Simulation summary

- monoclinic Ca$_{3}$La$_{6}$BC$_{2}$Sn$_{3}$ (space group No. 12): PBEsol theoretical band gap 0.00 eV
- orthorhombic GaVSe$_{4}$ (space group No. 30): PBEsol+DMFT theoretical band gap 0.00 eV
- tetragonal Ta$_{4}$Pt$_{5}$ (space group No. 139): PBEsol theoretical band gap 0.00 eV
- monoclinic Ti$_{3}$MoSi$_{4}$ (space group No. 6): PBEsol theoretical band gap 0.00 eV
- tetragonal Zr$_{5}$FeZn$_{4}$ (space group No. 123): HSE06 theoretical band gap 0.00 eV
- trigonal Mo$_{2}$Sn$_{3}$S$_{6}$Se$_{4}$ (space group No. 156): HSE06 theoretical band gap 0.00 eV
- HgMg4S3Se2 (space group Imm2): PBEsol theoretical band gap 1.77 eV
- L21 MnCo$_{2}$Si, +2.4% (001) biaxial strain: PBEsol+DMFT theoretical band gap 0.00 eV [experimental value: unstrained MnCo2Si (full-Heusler, Fm-3m): band gap 0 eV (metallic, no gap)]
- pyrochlore indium disilicate, pressure: 10 GPa: HSE06 theoretical band gap 4.10 eV
- L1₂-ordered Pt$_{3}$Ag: WC theoretical band gap 0.00 eV
- trigonal HfSn$_{2}$SSe$_{5}$ (space group No. 156), -0.75% [1$\bar{1}$00] uniaxial strain: rev-vdW-DF2 theoretical band gap 0.38 eV
- VP4 (space group C2/c): PBEsol theoretical band gap 0.00 eV
- trigonal Nb$_{2}$ZrS$_{4}$Te$_{2}$ (space group No. 164): HSE06 theoretical band gap 0.00 eV
- rhombohedral tantalum disulfide (TaS$_{2}$) (space group No. 166): MN12-L theoretical band gap 0.00 eV
- monoclinic W$_{2}$Mo$_{2}$S$_{2}$Te$_{5}$Se (space group No. 8): r2SCAN0 theoretical band gap 2.09 eV
- rhombohedral ZnGa$_{2}$SnO$_{6}$ (space group No. 146), +1% [11$\bar{2}$0] uniaxial strain: LDA theoretical band gap 1.82 eV
- tetragonal LiIn$_{5}$S$_{4}$Se$_{4}$ (space group No. 111), +1% [110] uniaxial strain: LDA theoretical band gap 0.98 eV
- Fe7Co3PdNi3 (space group P4mm), +3.6% shear strain between [001] and [100]: r²SCAN theoretical band gap 0.00 eV
- tetragonal Rb$_{2}$HfClBr$_{5}$ (space group No. 107): r²SCAN theoretical band gap 3.60 eV
- tetragonal LaAu$_{2}$GeSb (space group No. 129), cell parameters taken from LaPd$_{2}$GeSb: SCAN theoretical band gap 0.00 eV
- rhombohedral potassium cyanide (KCN) (space group No. 160): HSE12 theoretical band gap 7.27 eV
- tetragonal RbAgBr$_{3}$ (space group No. 87), +2% [100] uniaxial strain: PBEsol theoretical band gap 0.00 eV
- Nb2PtAl3 (space group P63/mmc), on the lattice of Nb2NiAl3: HSE06 theoretical band gap 0.00 eV
- tetragonal PdIn$_{2}$F$_{5}$ (space group No. 123): r²SCAN theoretical band gap 0.00 eV
- monoclinic ordered CBr$_{0.5}$I$_{0.5}$ (space group No. 15): HSE06+D3(BJ) theoretical band gap 2.32 eV
- rhombohedral Sc$_{3}$Ag$_{3}$MnSe$_{8}$ (space group No. 166): PBEsol theoretical band gap 0.00 eV
- orthorhombic TaW$_{3}$NiSi$_{7}$ (space group No. 25): PBEsol theoretical band gap 0.00 eV
- monoclinic La$_{3}$YSc$_{2}$O$_{6}$ (space group No. 12), +0.5% [001] uniaxial strain: PBEsol theoretical band gap 0.00 eV
- trigonal Hf$_{2}$TiSiC$_{4}$ (space group No. 156), ordered, space group P3m1, 20% unlike pairs: evGW0@r2SCAN theoretical band gap 1.26 eV
- tetragonal CsRbBrI (space group No. 123): optB88-vdW theoretical band gap 3.74 eV
- rhombohedral Ga$_{4}$B$_{3}$P$_{7}$ (space group No. 146), cell parameters taken from Ga$_{4}$B$_{3}$As$_{7}$: DD-r2SCANH theoretical band gap 2.11 eV
- orthorhombic TiCuAg$_{3}$Al (space group No. 38): revTPSS theoretical band gap 0.00 eV